Computed values

With DFT-r2SCAN, we obtain for Sc21N11 in R3 (no spin) a ρ of 3.63 g/cm3, a cohesive energy of 5.72 eV atom⁻¹ and an electronic density of states at the Fermi level N(E_F) of 0.915 per eV per atom. With DFT-r2SCAN, we obtain for the CaCu6In6(101) surface in Immm an E_surf of 0.91 J m-2.